DFT results

With RPBE//rev-vdW-DF2, we obtain for the reaction SiH3N(CH3)2* → N(CH3)2* + SiH3* on Si-terminated C54-TiSi2(111) precovered with 3.9 (Cp) per nm² (1.82 nm² cell) (remark: it may split as it lands; the layer has a lower arrangement that the search missed; the surface itself rearranges; the layer rearranges into a higher form than its reference, and a lower one may exist; getting through the layer probably has a higher barrier; the reactant is unbound in this method, so this means little) an activation barrier from the adsorbed reactant of 1.94 eV.
Calculations on the ligand detachment step from RhO(hfac)* to RhO* + hfac* at the Rh(100) surface (hfac: hexafluoroacetylacetonate) with RPBE//rev-vdW-DF2 (remark: an earlier saddle may be higher) yield an activation barrier from the adsorbed reactant of 0.52 eV.
With optB88-vdW//rev-vdW-DF2, we obtain for Al(CH$_3$)$_2$F* → Al(CH$_3$)F* + CH$_3$* on Pt(111) (remark: the same calculation in rev-vdW-DF2 missed its lab check; a bond is so stretched that an adsorbate may be little more than its pieces; further bonds break past the saddle) an activation barrier from the adsorbed reactant of 0.05 eV.
Calculations on the reaction CH$_3$CCHCCH$_2$* → CH$_2$CCH* + CH$_3$C* on Al/Cu-terminated θ-CuAl$_2$(101) with rev-vdW-DF2 (remark: this method missed its lab check; the surface itself rearranges; a much lower path may exist) yield an activation barrier from the adsorbed reactant of 1.78 eV.
With r2SCAN+rVV10//rev-vdW-DF2, we obtain for the reaction CH3NC(CH3)NCH2* → CH3NC(CH2)NCH2* + H* on Al/Cu-terminated η2-CuAl(001) (axes b < c < a) (remark: the same calculation in rev-vdW-DF2 missed its lab check) an activation barrier from the adsorbed reactant of 1.61 eV and an energy of the transition state relative to the gas-phase reactant of -2.17 eV.
With r2SCAN+rVV10//rev-vdW-DF2, we obtain for MoO$_2$Br$_2$(ads) → MoOBr$_2$(ads) + O(ads) on MoSi$_2$(112) (tetragonal, Si termination, I precoverage 5.6 nm⁻²) (1.24 nm² cell) (remark: the same calculation in rev-vdW-DF2 missed its lab check on clean surfaces' barriers; the surface itself rearranges; the layer rearranges into a higher form than its reference, and a lower one may exist; the barrier may be too high, as the path starts above the reactants' lowest state; the search may have missed a lower arrangement of the layer) an activation barrier from the adsorbed reactant of 1.24 eV.
With RPBE//rev-vdW-DF2, we obtain for the reaction CH3CH2I* → CH2CH2I* + H* on Ru(0001) precovered with 2.5 acac per nm² (1.59 nm² cell, acac: acetylacetonate) (remark: the barrier may be too high, as the path starts above the reactants' lowest state; the reactant is unbound in this method, so this means little) an activation barrier from the adsorbed reactant of 0.89 eV.
With RPBE//rev-vdW-DF2, we obtain for the reaction WCl6* → WCl5* + Cl* on Si-terminated tetragonal WSi2(112) precovered with 14.5 Si per nm² (1.24 nm² cell) (remark: the layer rearranges into a lower form than its reference; an adsorbed state may be short-lived; the search may have missed a lower arrangement of the layer; the top lies below the separated reactants or products) an activation barrier from the adsorbed reactant of -0.01 eV.
Calculations on the surface reaction SiH$_2$I$_2$* → SiH$_2$I* + I* over Si-terminated TaSi$_2$(10$\bar{1}$2) with a preadsorbed I density of 6.5 per nm² (1.53 nm² cell) with rev-vdW-DF2 (remark: this method missed its lab check on clean surfaces' barriers; the surface itself rearranges; an adsorbed state may be short-lived; it may split as it lands; the barrier may be far too high, as the path may not begin at the reactant's lowest pose; the layer rearranges into a higher form than its reference, and a lower one may exist; the search may have missed a lower arrangement of the layer) yield an activation barrier from the adsorbed reactant of 2.25 eV.
Calculations on the reaction Al(CH3)2Cl* → Al(CH3)Cl* + CH3* on Al/Rh-terminated RhAl(110) precovered with 3.0 CH2CHCH2 per nm² (1.01 nm² cell) with rev-vdW-DF2 (remark: this method missed its lab check on clean surfaces' barriers; the barrier may be too high, as the path starts above the reactants' lowest state) yield an activation barrier from the adsorbed reactant of 0.90 eV, an energy of the transition state relative to the gas-phase reactant of -0.57 eV and an energy of the transition state less that on the clean surface, both relative to the gas of 1.05 eV.
With optB88-vdW//rev-vdW-DF2, we obtain for the CoH(PF$_3$)$_4$* → CoH(PF$_3$)$_3$* + PF$_3$* step on a mixed Co/Si-terminated CoSi(100) slab carrying 6.4 co-adsorbed Cl per nm² (1.56 nm² cell) (remark: the same calculation in rev-vdW-DF2 missed its lab check on clean surfaces' barriers) an activation barrier from the adsorbed reactant of 1.20 eV and an energy of the transition state relative to the gas-phase reactant of 0.46 eV.
With rev-vdW-DF2, we obtain for the decomposition of SiI$_2$N(CH$_3$)$_2$* to SiIN(CH$_3$)$_2$* and I* on the Sc/Si-terminated (010) surface of ScSi indexed with c < a < b (remark: this method missed its lab check; the saddle is mainly another motion than the bond's breaking; a reactant or product has no intact minimum) an activation barrier from the adsorbed reactant of 0.05 eV.
With r2SCAN+rVV10//rev-vdW-DF2, we obtain for the reaction SiH3Cl* → SiH2Cl* + H* on Si-terminated PtSi(011) (axes b < a < c) precovered with 4.4 PF3 per nm² (1.58 nm² cell) (remark: the same calculation in rev-vdW-DF2 missed its lab check on clean surfaces' barriers; the layer rearranges into a lower form than its reference; the layer has a lower arrangement that the search missed; counts from the reactant's rearranged layer; the search may have missed a lower arrangement of the layer; the top lies below the separated reactants or products) an activation barrier from the adsorbed reactant of -0.01 eV.
With rev-vdW-DF2, we obtain for MoOCl$_4$* → MoOCl$_3$* + Cl* on Mo(321) already carrying 7.2 × 10¹⁴ CH$_3$/cm² (1.11 nm² cell) (remark: this method missed its lab check on clean surfaces' barriers; the layer rearranges into a higher form than its reference, and a lower one may exist; the saddle has no imaginary mode on a rigid slab; the search may have missed a lower arrangement of the layer) an activation barrier from the adsorbed reactant of 0.30 eV.
Calculations on the dissociation of adsorbed SiF₂I₂ into adsorbed SiFI₂ and F on Ni/Si-terminated NiSi(010) (b < a < c setting) with RPBE//rev-vdW-DF2 (remark: the path may rise further; only an estimate, as no saddle converged; the reactant is unbound in this method, so this means little) yield an activation barrier from the adsorbed reactant of 0.34 eV.
Calculations on the bond scission of adsorbed CCCH$_2$O that gives CH$_2$CC* and O* on iridium (100) with RPBE//rev-vdW-DF2 yield an activation barrier from the adsorbed reactant of 0.77 eV.
Calculations on the reaction Ni(CH2CHCH2)(Cp)* → Ni(CH2CHCH)(Cp)* + H* on Al/Ni-terminated NiAl(110) precovered with 4.3 C2H5 per nm² (0.94 nm² cell) with r2SCAN+rVV10//rev-vdW-DF2 (remark: the same calculation in rev-vdW-DF2 missed its lab check on clean surfaces' barriers; the layer rearranges into a higher form than its reference, and a lower one may exist) yield an activation barrier from the adsorbed reactant of 1.21 eV, an energy of the transition state relative to the gas-phase reactant of 0.55 eV and an energy of the transition state less that on the clean surface, both relative to the gas of 0.33 eV.
Calculations on the surface reaction Ta(CH$_3$)$_3$Cl$_2$(a) → Ta(CH$_3$)$_2$Cl$_2$(a) + CH$_3$(a) on Al-terminated Al$_3$Ta(110) with H preadsorbed at 17.2 atoms nm⁻² (1.4 nm² cell) with optB88-vdW//rev-vdW-DF2 (remark: the same calculation in rev-vdW-DF2 missed its lab check on clean surfaces' barriers; the surface itself rearranges; the layer rearranges into a higher form than its reference, and a lower one may exist; the search may have missed a lower arrangement of the layer; may include a further rebuilding of the surface; only an estimate, as no saddle converged; DFT didn't follow the whole path) yield an activation barrier from the adsorbed reactant of 0.99 eV.
Calculations on the elementary step CH$_3$CH$_2$CCHCCHCH* → CHCHCCHC* + C$_2$H$_5$* on CoSi$_2$(110) with mixed Co/Si termination with rev-vdW-DF2 (remark: this method missed its lab check) yield an activation barrier from the adsorbed reactant of 1.43 eV.
Calculations on bond scission Ni(CH$_2$CHCH$_2$)$_2$* → Ni(CH$_2$CHCH$_2$)(CH$_2$CCH$_2$)* + H* on the δ-Ni$_2$Si(100) slab (b < a < c) terminated in Ni and precovered with 22.9 Ni per nm² (1.05 nm² cell) with RPBE//rev-vdW-DF2 (remark: close to its periodic image, so may depend on the cell's size; an adsorbed state may be short-lived; the program warned about an electronic state; only an estimate, as no saddle converged) yield an activation barrier from the adsorbed reactant of 1.10 eV.
Calculations on the reaction Ru(Me-amd)2(CO)2* → Ru(Me-amd)2(CO)* + CO* on Al-terminated RuAl(100) precovered with 1.9 CH3CH(CH2)CH3 per nm² (1.61 nm² cell, Me-amd: N,N'-dimethylacetamidinate) with RPBE//rev-vdW-DF2 (remark: the saddle has no imaginary mode on a rigid slab; DFT didn't follow the whole path; the reactant is unbound in this method, so this means little) yield an activation barrier from the adsorbed reactant of 0.70 eV.
With RPBE//rev-vdW-DF2, we obtain for the reaction Hf(NH3)Br2* → HfBr2* + NH3* on Hf/N-terminated HfN(100) an activation barrier from the adsorbed reactant of 0.80 eV.
With rev-vdW-DF2, we obtain for the reaction Hf(CH3O)(MeCp)2* → Hf(CH3O)(MeCp)* + (MeCp)* on Si-terminated HfSi(210) (axes b < c < a) (remark: this method missed its lab check; DFT didn't follow the whole path) an activation barrier from the adsorbed reactant of 0.64 eV.
With rev-vdW-DF2, we obtain for the elementary step CHCCHCC* → CCCHCC* + H* over Al/Co-terminated CoAl(110) with 14.3 Al adatoms per nm² (0.91 nm² cell) (remark: this method missed its lab check on clean surfaces' barriers; the surface itself rearranges) an activation barrier from the adsorbed reactant of 1.69 eV, a reverse activation barrier from the separately adsorbed products of 1.44 eV and an energy of the transition state less that on the clean surface, both relative to the gas of 1.98 eV.
With optB88-vdW//rev-vdW-DF2, we obtain for the reaction TiCl4* → TiCl3* + Cl* on Al-terminated γ-TiAl(110) precovered with 6.6 C2H5 per nm² (1.37 nm² cell) (remark: the same calculation in rev-vdW-DF2 missed its lab check on clean surfaces' barriers; the surface itself rearranges; the program warned about an electronic state; an adsorbed state may be short-lived; the saddle has no imaginary mode on a rigid slab; the layer rearranges into a higher form than its reference, and a lower one may exist; may include a further rebuilding of the surface) an activation barrier from the adsorbed reactant of 1.80 eV.
Calculations on the reaction AlH2* → AlH* + H* on Al-terminated Ni2Al3(10-11) with RPBE//rev-vdW-DF2 yield an activation barrier from the adsorbed reactant of 0.14 eV.
With optB88-vdW//rev-vdW-DF2, we obtain for the carbon-depositing step CCC* → C2* + C* on the (111) face of nickel (remark: the same calculation in rev-vdW-DF2 missed its lab check; the surface itself rearranges) an activation barrier from the adsorbed reactant of 1.46 eV.
With optB88-vdW//rev-vdW-DF2, we obtain for the surface step Al(CH$_3$)BrCl* → AlBrCl* + CH$_3$* on Al-terminated ZrAl$_3$(110) with the D0₂₃ structure (remark: the same calculation in rev-vdW-DF2 missed its lab check) an activation barrier from the adsorbed reactant of 0.35 eV and an energy of the transition state relative to the gas-phase reactant of -1.62 eV.
Calculations on bond scission in SiH$_3$CH$_3$* yielding SiH$_2$CH$_3$* + H* on Si-terminated NbSi$_2$(10$\bar{1}$2) after adsorption of an additional 13.7 Si atoms nm⁻² (1.53 nm² cell) with r2SCAN+rVV10//rev-vdW-DF2 (remark: the same calculation in rev-vdW-DF2 missed its lab check on clean surfaces' barriers; the layer has a lower arrangement that the search missed) yield an activation barrier from the adsorbed reactant of 0.60 eV, a reverse activation barrier from the separately adsorbed products of 1.64 eV and an energy of the transition state relative to the gas-phase reactant of 0.24 eV.
With rev-vdW-DF2, we obtain for cyclo[CH(SiI)CHCHCHCH]* → (Cp)* + SiI* over ZrSi$_2$(021) with Si termination, indexed with c < a < b (remark: this method missed its lab check) an activation barrier from the adsorbed reactant of 0.27 eV.
Calculations on the reaction Ta(CH3O)(NH2)* → Ta(CH3O)(NH)* + H* on N-terminated ε-TaN(10-11) with rev-vdW-DF2 (remark: this method missed its lab check; the barrier may be too low, as DFT didn't follow the whole path) yield an activation barrier from the adsorbed reactant of 0.86 eV.
With RPBE//rev-vdW-DF2, we obtain for the surface reaction SiH$_2$Cl$_2$* → SiH$_2$Cl* + Cl* over Si-terminated NiSi$_2$(111) with a preadsorbed Cl density of 8.7 per nm² (1.15 nm² cell) (remark: the surface itself rearranges; the barrier may be too high, as the path starts above the reactants' lowest state; the layer rearranges into a higher form than its reference, and a lower one may exist; the reactant is unbound in this method, so this means little) an activation barrier from the adsorbed reactant of 4.53 eV.